Computed values

r2SCAN meta-GGA gives Hg5SeTe4 (I-4m2) (sheared by +5.4% between the [001] and [110] axes) a mean distance to the closest neighbouring atom of 2.792 Å, a shortest bond length from Se to its first coordination sphere of 2.703 Å and a longest Se–neighbour distance in the first coordination sphere of 2.747 Å.
r2SCAN meta-GGA gives PtAuAg10 (Cm) (ε = +1.6% along [010], all other strain components zero) a mean distance to the closest neighbouring atom of 2.867 Å, a shortest bond length from Au to its first coordination sphere of 2.874 Å and a longest Au–neighbour distance in the first coordination sphere of 2.940 Å.
r2SCAN meta-GGA predicts that Sb7GaP2As6 (Pmm2) (lattice parameters set to In7GaP2As6 values) has a mean distance to the closest neighbouring atom of 2.633 Å and a ⟨d_NN⟩ (Sb site, 4-fold coordination) of 2.779 Å.
HSE06 hybrid DFT gives hexagonal InGaO3 (P63/mmc) (sheared by +2.25% between the [11-20] and [0001] axes) a mean distance to the closest neighbouring atom of 1.988 Å, a shortest bond length from Ga to its first coordination sphere of 1.918 Å and a longest Ga–neighbour distance in the first coordination sphere of 1.965 Å.
DFT (PBEsol) gives Ba2PbMnO6 (P-3m1) (120-degree spiral spin configuration) a mean distance to the closest neighbouring atom of 2.100 Å.
r2SCAN meta-GGA gives Ir5Au (Cmmm) (+2% biaxial strain parallel to (100), zero out-of-plane strain) a mean distance to the closest neighbouring atom of 2.710 Å, a shortest bond length from Au to its first coordination sphere of 2.774 Å and a longest Au–neighbour distance in the first coordination sphere of 2.863 Å.
r2SCAN meta-GGA predicts that Ca4Al2Ge2AsP (Pm) (on the lattice of Sr4Al2Ge2AsP) has a mean distance to the closest neighbouring atom of 2.639 Å and a first-shell ⟨d⟩ at the Ca site of 3.292 Å.
r2SCAN meta-GGA gives Hf5Ga4 (P63/mcm) (lattice parameters set to Hf5Al4 values) a mean distance to the closest neighbouring atom of 2.783 Å and a first-shell ⟨d⟩ at the Ga site of 2.889 Å.
DFT (PBEsol) predicts that Cd3PbSeTe3 (P3m1) (on the lattice of Cd3HgSeTe3) has a mean distance to the closest neighbouring atom of 2.733 Å and a ⟨d_NN⟩ (Pb site, 4-fold coordination) of 3.028 Å.
DFT (PBEsol) gives FeCo4AgGa2 (P4/mmm) (lattice parameters set to FeRh4AgGa2 values) a mean distance to the closest neighbouring atom of 2.571 Å and a ⟨d_NN⟩ (Co site, 14-fold coordination) of 2.789 Å.
r2SCAN meta-GGA gives RuNi3Ge2Si2 (Amm2) (+2% uniaxial strain along [010], other dimensions held) a mean distance to the closest neighbouring atom of 2.377 Å, a shortest bond length from Ge to its first coordination sphere of 2.381 Å and a longest Ge–neighbour distance in the first coordination sphere of 2.810 Å.
r2SCAN meta-GGA predicts that Hg5ZnSTe5 (P3m1) (lattice parameters set to Cd5ZnSTe5 values) has a mean distance to the closest neighbouring atom of 2.720 Å and a ⟨d_NN⟩ (Hg site, 4-fold coordination) of 2.778 Å.
r2SCAN meta-GGA predicts that V6MoFe (P4/mmm) (+2.4% biaxial strain parallel to (001), zero out-of-plane strain) has a mean distance to the closest neighbouring atom of 2.597 Å, a shortest bond length from V to its first coordination sphere of 2.584 Å and a longest V–neighbour distance in the first coordination sphere of 3.073 Å.
HSE06 hybrid DFT predicts that Ba2La2Cu2Se3S3 (Pm) (+4.5% biaxial strain parallel to (001), zero out-of-plane strain) has a mean distance to the closest neighbouring atom of 2.748 Å, a shortest bond length from Cu to its first coordination sphere of 2.339 Å and a longest Cu–neighbour distance in the first coordination sphere of 2.949 Å.
r2SCAN meta-GGA gives Y2AuMg (Fm-3m) (+2% biaxial strain in the (111) plane, other dimensions held) a mean distance to the closest neighbouring atom of 3.170 Å, a shortest bond length from Au to its first coordination sphere of 3.163 Å and a longest Au–neighbour distance in the first coordination sphere of 3.239 Å.
DFT (PBEsol) predicts that manganese mononitride (I4/mmm) (+2% biaxial strain parallel to (100), zero out-of-plane strain) has a mean distance to the closest neighbouring atom of 2.060 Å, a shortest bond length from N to its first coordination sphere of 2.060 Å and a longest N–neighbour distance in the first coordination sphere of 2.072 Å.
DFT (PBEsol) gives NbMn8Fe3 (P3m1) (on the lattice of NbMn8Ru3) (remark: doubtful) a mean distance to the closest neighbouring atom of 2.377 Å and a ⟨d_NN⟩ (Fe site, 16-fold coordination) of 2.729 Å.
r2SCAN meta-GGA predicts that Ta3B4 (Immm) (sheared by +3% between the [100] and [001] axes) has a mean distance to the closest neighbouring atom of 2.054 Å, a shortest bond length from B to its first coordination sphere of 1.799 Å and a longest B–neighbour distance in the first coordination sphere of 1.876 Å.
DFT (PBEsol) predicts that MoCo5 (Cmmm) has a mean distance to the closest neighbouring atom of 2.456 Å, an a-axis length of 3.530 Å, a c of 3.526 Å and a ⟨d_NN⟩ (Co site, 12-fold coordination) of 2.490 Å.
r2SCAN+D3(BJ) predicts that arsenic monoselenide (P21/c) (ε = +2% along [010], all other strain components zero) has a mean distance to the closest neighbouring atom of 2.385 Å, a shortest bond length from As to its first coordination sphere of 2.380 Å and a longest As–neighbour distance in the first coordination sphere of 2.591 Å.
r2SCAN meta-GGA predicts that NiAg4Al5 (P3m1) (-3% biaxial strain parallel to (0001), zero out-of-plane strain) has a mean distance to the closest neighbouring atom of 2.643 Å, a shortest bond length from Al to its first coordination sphere of 2.416 Å and a longest Al–neighbour distance in the first coordination sphere of 2.794 Å.
r2SCAN meta-GGA gives PbZn6Te7 (R3m) (lattice parameters set to CdZn6Te7 values) a mean distance to the closest neighbouring atom of 2.639 Å and a ⟨d_NN⟩ (Pb site, 4-fold coordination) of 3.059 Å.
r2SCAN meta-GGA predicts that Ge7Si4C3 (R3m) (+2.4% biaxial strain parallel to (0001), zero out-of-plane strain) has a mean distance to the closest neighbouring atom of 2.149 Å, a shortest bond length from Si to its first coordination sphere of 1.890 Å and a longest Si–neighbour distance in the first coordination sphere of 2.414 Å.
r2SCAN meta-GGA predicts that Y3Pd2Mg4 (C2/m) (lattice parameters set to Y3Pd2Zn4 values) has a mean distance to the closest neighbouring atom of 2.705 Å and a ⟨d_NN⟩ (Mg site, 3-fold coordination) of 2.637 Å.
HSE06 hybrid DFT gives AGS (R-3m) (sheared by +1.5% between the [11-20] and [1-100] axes) a mean distance to the closest neighbouring atom of 2.381 Å, a shortest bond length from S to its first coordination sphere of 2.362 Å and a longest S–neighbour distance in the first coordination sphere of 2.464 Å.
r2SCAN meta-GGA predicts that 15R-ZnS (R3m) (+4.5% biaxial strain in the (0001) plane, other dimensions held) has a mean distance to the closest neighbouring atom of 2.372 Å, a shortest bond length from S to its first coordination sphere of 2.370 Å and a longest S–neighbour distance in the first coordination sphere of 2.416 Å.
rev-vdW-DF2 predicts that CdTeSe2 (C2/m) (remark: doubtful) has a mean distance to the closest neighbouring atom of 2.710 Å, an a-axis length of 7.472 Å and a ⟨d_NN⟩ (Cd site, 2-fold coordination) of 2.668 Å.
HSE06 hybrid DFT predicts that Ga2B2P3Sb (R3m) (+4.5% biaxial strain in the (0001) plane, other dimensions held) has a mean distance to the closest neighbouring atom of 2.159 Å, a shortest bond length from Ga to its first coordination sphere of 2.361 Å and a longest Ga–neighbour distance in the first coordination sphere of 2.382 Å.
r2SCAN meta-GGA gives Nb6Cr (C2/m) (+3% biaxial strain parallel to (010), zero out-of-plane strain) a mean distance to the closest neighbouring atom of 2.773 Å, a shortest bond length from Nb to its first coordination sphere of 2.731 Å and a longest Nb–neighbour distance in the first coordination sphere of 3.506 Å.
DFT (PBEsol) gives MgZn3SeTe3 (R3m) (lattice parameters set to MgCd3SeTe3 values) a mean distance to the closest neighbouring atom of 2.704 Å and a ⟨d_NN⟩ (Zn site, 4-fold coordination) of 2.743 Å.
HSE06 hybrid DFT gives Cs2AuCuTe2 (C2/m) (lattice parameters set to Rb2AuCuTe2 values) a mean distance to the closest neighbouring atom of 2.914 Å and a ⟨d_NN⟩ (Cs site, 9-fold coordination) of 3.830 Å.
r2SCAN meta-GGA predicts that Cu3Au-type Pt3In (ε = +1.6% along [110], all other strain components zero) has a mean distance to the closest neighbouring atom of 2.842 Å, a shortest bond length from Pt to its first coordination sphere of 2.842 Å and a longest Pt–neighbour distance in the first coordination sphere of 2.887 Å.